Ga on the vanadium site in cubic Mg₂O₄V (space group Fd3̄m) (1 in every 4 substituted) was studied in DFT (PBEsol), where its lattice parameter along the a axis equals 8.326 angstrom, its ⟨d⟩ from the doped site to its 4 NNs equals 1.877 angstrom and its relative variation of the volume per atom equals -0.043 %.
Within r2SCAN meta-GGA, monoclinic As₄GaIn₇Sb₄ (space group Pm) is found to have a lattice parameter along the a axis of 7.706 angstrom, a length of lattice vector b of 4.436 angstrom and a lattice parameter c of 14.75 angstrom.
Within r2SCAN meta-GGA, Cd on the Au site in tetragonal AuNb₃ (space group P4/mmm) (1 in every 8 substituted) is found to have a lattice parameter along the a axis of 3.384 angstrom, a lattice parameter c of 6.253 angstrom, a ⟨d⟩ from the doped site to its 14 NNs of 3.073 angstrom and a relative variation of the volume per atom of 0.457 %.
Within r2SCAN meta-GGA, Ni on the Pt site in rhombohedral AuPt (space group R3̄m) (1 in every 16 substituted) is found to have a lattice parameter along the a axis of 2.832 angstrom, a lattice parameter c of 14.00 angstrom, a ⟨d⟩ from the doped site to its 12 NNs of 2.806 angstrom and a relative variation of the volume per atom of -0.746 %.
Within r2SCAN meta-GGA, monoclinic GeTe₂ (space group C2/c) is found to have a lattice parameter along the a axis of 11.22 angstrom, a length of lattice vector b of 6.950 angstrom, a lattice parameter c of 6.735 angstrom, a theoretical density of 4.763 g/cm³, a nearest-neighbor distance averaged over all atoms of 2.605 angstrom and an angle between the a and c axes of the conventional cell of 119.5 deg.
Within r2SCAN meta-GGA, Cu on the Pt site in monoclinic AgMnPt₂ (space group P2/m) (1 in every 16 substituted) is found to have a lattice parameter along the a axis of 2.817 angstrom, a length of lattice vector b of 2.817 angstrom, a lattice parameter c of 7.750 angstrom, a ⟨d⟩ from the doped site to its 12 NNs of 2.767 angstrom and a relative variation of the volume per atom of -0.507 %.
Fe substituting for Sn in stannite Cu2CdSnSe4 (space group I-42m) (1 in 4) was studied in r2SCAN meta-GGA, where its lattice parameter along the a axis equals 5.809 angstrom, its lattice parameter c equals 11.41 angstrom, its ⟨d⟩ from the doped site to its 4 NNs equals 2.403 angstrom and its relative variation of the volume per atom equals -2.037 %.
Zn on the Pd site (site 1 of 3) in tetragonal CuGa₃Pd₄Sr₂ (space group P4̄m2) (12.5% Zn substitution) was studied in r2SCAN meta-GGA, where its lattice parameter along the a axis equals 4.400 angstrom, its lattice parameter c equals 10.17 angstrom, its ⟨d⟩ from the doped site to its 4 NNs equals 2.550 angstrom and its relative variation of the volume per atom equals 0.626 %.
Within r2SCAN meta-GGA, Sr on the K site in orthorhombic AlF₅KRb (space group Pmmm) (1 in every 4 substituted) is found to have a lattice parameter along the a axis of 3.725 angstrom, a length of lattice vector b of 5.812 angstrom, a lattice parameter c of 6.411 angstrom, a ⟨d⟩ from the doped site to its 10 NNs of 2.710 angstrom and a relative variation of the volume per atom of 1.994 %.
Within r2SCAN meta-GGA, Na on the Y site in tetragonal C₂Y (space group I4/mmm) (1 in every 8 substituted) is found to have a lattice parameter along the a axis of 3.693 angstrom, a lattice parameter c of 6.208 angstrom, a ⟨d⟩ from the doped site to its 10 NNs of 2.695 angstrom and a relative variation of the volume per atom of 1.343 %.
monoclinic InNaSeTe (space group Cc) was studied in r2SCAN meta-GGA, where its lattice parameter along the a axis equals 9.881 angstrom, its length of lattice vector b equals 9.923 angstrom and its lattice parameter c equals 7.276 angstrom.
Zn on the Li site in monoclinic FLiO₄SiSr₂ (space group P2₁/m) (1 in every 4 substituted) was studied in HSE06 hybrid DFT, where its lattice parameter along the a axis equals 6.607 angstrom, its length of lattice vector b equals 5.491 angstrom, its lattice parameter c equals 6.974 angstrom, its ⟨d⟩ from the doped site to its 5 NNs equals 2.168 angstrom and its relative variation of the volume per atom equals 2.874 %.
tetragonal H₄PdRb₂ (space group I4/mmm) was studied in HSE06 hybrid DFT, where its lattice parameter along the a axis equals 6.144 angstrom, its lattice parameter c equals 8.060 angstrom, its theoretical density equals 3.071 g/cm³, its nearest-neighbor distance averaged over all atoms equals 2.037 angstrom and its shortest interatomic distance d_min equals 1.648 angstrom.
In5GaAs2Sb4 (space group Cm) was studied in r2SCAN meta-GGA, where its lattice parameter along the a axis equals 19.54 angstrom, its length of lattice vector b equals 4.477 angstrom and its lattice parameter c equals 8.970 angstrom.
triclinic As₃GaIn₃Sb (space group P1) was studied in r2SCAN meta-GGA, where its lattice parameter along the a axis equals 4.317 angstrom, its length of lattice vector b equals 7.488 angstrom and its lattice parameter c equals 7.515 angstrom.
In the lab, SrO (Fm-3m) shows a = 5.16 Å (rocksalt, 298 K) and a density of 4.9 g/cm³. Within r2SCAN meta-GGA, rock-salt SrO (space group Fm-3m) is found to have a lattice parameter along the a axis of 5.160 angstrom, a theoretical density of 5.010 g/cm³, a nearest-neighbor distance averaged over all atoms of 2.580 angstrom and an average distance between Sr and its 6 nearest neighbours of 2.580 angstrom.
Ta on the Zr site in orthorhombic O₉Pb₃TiZr₂ (space group Amm2) (1 in every 4 substituted) was studied in r2SCAN meta-GGA, where its lattice parameter along the a axis equals 12.50 angstrom, its length of lattice vector b equals 5.740 angstrom, its lattice parameter c equals 5.753 angstrom, its ⟨d⟩ from the doped site to its 6 NNs equals 2.007 angstrom and its relative variation of the volume per atom equals -2.554 %.
Within r2SCAN meta-GGA, Ge on the Al site in orthorhombic AlF₅Mn (space group Cmcm) (1 in every 6 substituted) is found to have a lattice parameter along the a axis of 3.630 angstrom, a length of lattice vector b of 9.919 angstrom, a ⟨d⟩ from the doped site to its 6 NNs of 1.955 angstrom and a relative variation of the volume per atom of 2.356 %.
Within r2SCAN meta-GGA, Ga substituting for Pt (site 2 of 3) in Pt5Zn (space group P4/mmm) (1 in 20) is found to have a lattice parameter along the a axis of 2.759 angstrom, a lattice parameter c of 11.79 angstrom, a ⟨d⟩ from the doped site to its 12 NNs of 2.779 angstrom and a relative variation of the volume per atom of 0.222 %.
C on the N site (next to 6 Nb) in hexagonal MoN₄Nb₃ (space group P6̄m2) (25% C substitution) was studied in r2SCAN meta-GGA, where its lattice parameter along the a axis equals 2.976 angstrom, its lattice parameter c equals 11.07 angstrom, its ⟨d⟩ from the doped site to its 6 NNs equals 2.181 angstrom and its relative variation of the volume per atom equals 1.020 %.
Re on the In site in chalcopyrite CuInSe₂ (1 in every 8 substituted) was studied in r2SCAN meta-GGA, where its lattice parameter along the a axis equals 5.769 angstrom, its lattice parameter c equals 11.61 angstrom, its ⟨d⟩ from the doped site to its 4 NNs equals 2.411 angstrom and its relative variation of the volume per atom equals -1.693 %.
Sb on the Se site (4-fold site) in monoclinic Ag₂Se₃Si (space group P2₁/c) (1 in every 12 substituted) was studied in r2SCAN meta-GGA, where its lattice parameter along the a axis equals 6.925 angstrom, its length of lattice vector b equals 6.961 angstrom, its lattice parameter c equals 14.05 angstrom, its mean dopant–nearest-neighbour distance equals 2.529 angstrom and its relative variation of the volume per atom equals 1.960 %.
Within r2SCAN meta-GGA, rhombohedral C₅Ti₃VW (space group R3m) is found to have a lattice parameter along the a axis of 3.037 angstrom and a lattice parameter c of 37.26 angstrom.
Within HSE06 hybrid DFT, Cu on the Ni site in Ni₂O₄Si spinel (1 in every 8 substituted) is found to have a lattice parameter along the a axis of 8.054 angstrom, a ⟨d⟩ from the doped site to its 6 NNs of 2.081 angstrom and a relative variation of the volume per atom of 0.268 %.